DFT results

Formula & Symmetry & Method & Result \\
\hline
Hg6Si2O7 & C2/m & r2SCAN & average Bader volume per Hg atom 24.6 Å^3; average Bader volume per Si atom 2.8 Å^3; average Bader volume per O atom 14.7 Å^3 \\
orthorhombic Y$_2$PdZn$_5$ & Cmcm, orthorhombic & r2SCAN & average Bader volume per Y atom 16.2 Å^3; average Bader volume per Pd atom 27.2 Å^3; average Bader volume per Zn atom 17.6 Å^3 \\
tetragonal Nd$_2$CdGe$_2$ & P4/mbm, tetragonal & r2SCAN & average Bader volume per Nd atom 21.7 Å^3; average Bader volume per Cd atom 26.8 Å^3; average Bader volume per Ge atom 25.9 Å^3 \\
monoclinic CaSbF$_5$ & Cc, monoclinic & r2SCAN & average Bader volume per Ca atom 12.6 Å^3; average Bader volume per Sb atom 18.9 Å^3; average Bader volume per F atom 16.7 Å^3 \\
hexagonal Sc$_8$RhGa$_3$ & P6$_3$mc, hexagonal & r2SCAN & average Bader volume per Sc atom 13.3 Å^3; average Bader volume per Rh atom 36.4 Å^3; average Bader volume per Ga atom 34.3 Å^3 \\
cubic NaEuIrH$_6$ & F-43m, cubic & r2SCAN & average Bader volume per Na atom 9.1 Å^3; average Bader volume per Eu atom 19.6 Å^3; average Bader volume per Ir atom 19.4 Å^3; average Bader volume per H atom 8.6 Å^3 \\
orthorhombic Ca$_3$Cu$_9$Al$_2$ & Immm, orthorhombic & r2SCAN & average Bader volume per Ca atom 14.6 Å^3; average Bader volume per Cu atom 19.3 Å^3; average Bader volume per Al atom 11.5 Å^3 \\
BaMg4Cu & Pmma & r2SCAN & average Bader volume per Ba atom 33.2 Å^3; average Bader volume per Mg atom 18.5 Å^3; average Bader volume per Cu atom 51.1 Å^3 \\
rhombohedral Hg$_2$SnCl$_2$ & R-3m, rhombohedral & r²SCAN+rVV10 & average Bader volume per Hg atom 37.2 Å^3; average Bader volume per Sn atom 22.0 Å^3; average Bader volume per Cl atom 31.0 Å^3 \\
orthorhombic Ca$_3$Pd$_6$Bi$_5$ & Immm, orthorhombic & r2SCAN & average Bader volume per Ca atom 14.8 Å^3; average Bader volume per Pd atom 21.3 Å^3; average Bader volume per Bi atom 29.5 Å^3 \\
ScInS3 & P21/m & r²SCAN+rVV10 & average Bader volume per Sc atom 10.2 Å^3; average Bader volume per In atom 18.1 Å^3; average Bader volume per S atom 31.2 Å^3 \\
rhombohedral Zr$_3$Co$_8$Al & R3m, rhombohedral & r2SCAN & average Bader volume per Zr atom 13.4 Å^3; average Bader volume per Co atom 13.7 Å^3; average Bader volume per Al atom 11.4 Å^3 \\
MnFeCoAl & F-43m & r2SCAN & average Bader volume per Mn atom 11.0 Å^3; average Bader volume per Fe atom 15.6 Å^3; average Bader volume per Co atom 15.0 Å^3; average Bader volume per Al atom 6.1 Å^3 \\
orthorhombic Y$_3$MgAu$_3$In$_2$ & Amm2, orthorhombic & r2SCAN & average Bader volume per Y atom 16.3 Å^3; average Bader volume per Mg atom 7.0 Å^3; average Bader volume per Au atom 33.1 Å^3; average Bader volume per In atom 24.5 Å^3 \\
CaRuO4 & Pbcn & r2SCAN & average Bader volume per Ca atom 12.0 Å^3; average Bader volume per Ru atom 9.8 Å^3; average Bader volume per O atom 14.3 Å^3 \\
hexagonal lead sulfide & P6$_3$/m, hexagonal & r²SCAN+rVV10 & average Bader volume per Pb atom 27.3 Å^3; average Bader volume per S atom 31.4 Å^3 \\
monoclinic MgZrS$_3$ & P2$_1$/m, monoclinic & r2SCAN & average Bader volume per Mg atom 5.8 Å^3; average Bader volume per Zr atom 12.4 Å^3; average Bader volume per S atom 29.8 Å^3 \\
orthorhombic Nb$_3$NiB$_7$ & Cmcm, orthorhombic & r2SCAN & average Bader volume per Nb atom 11.8 Å^3; average Bader volume per Ni atom 8.8 Å^3; average Bader volume per B atom 8.0 Å^3 \\
monoclinic Sc$_6$Ge$_2$BiSe$_3$ & C2/m, monoclinic & r2SCAN & average Bader volume per Sc atom 11.7 Å^3; average Bader volume per Ge atom 31.5 Å^3; average Bader volume per Bi atom 36.4 Å^3; average Bader volume per Se atom 31.0 Å^3 \\
hexagonal SrAu$_2$Zn$_3$ & P6/mmm, hexagonal & r2SCAN & average Bader volume per Sr atom 18.7 Å^3; average Bader volume per Au atom 23.6 Å^3; average Bader volume per Zn atom 16.9 Å^3 \\
orthorhombic Mg$_4$CoIn & Immm, orthorhombic & r2SCAN & average Bader volume per Mg atom 8.3 Å^3; average Bader volume per Co atom 35.6 Å^3; average Bader volume per In atom 53.1 Å^3 \\
Ba4Ir & Fdd2 & r2SCAN & average Bader volume per Ba atom 52.5 Å^3; average Bader volume per Ir atom 48.7 Å^3 \\
triclinic C$_5$H$_{10}$N$_7$NaO$_2$ & P-1, triclinic & r²SCAN+rVV10 & average Bader volume per Na atom 8.9 Å^3; average Bader volume per C atom 8.0 Å^3; average Bader volume per O atom 20.0 Å^3; average Bader volume per N atom 13.4 Å^3; average Bader volume per H atom 4.4 Å^3 \\
orthorhombic LaNi$_6$Sn$_6$ & Immm, orthorhombic & r2SCAN & average Bader volume per La atom 20.2 Å^3; average Bader volume per Ni atom 13.8 Å^3; average Bader volume per Sn atom 19.9 Å^3 \\